{"formula": "half-Heusler LuPdSb", "xc": "r²SCAN", "energy to give off solid Lu [eV per atom]": 2.65}